Within r2SCAN+rVV10, KBiCdCl6 in #163 is found to have an absolute value of eQV_zz/h at the chlorine nucleus of 16.6 MHz and a highest NQR transition frequency for Cl of 8.91 MHz.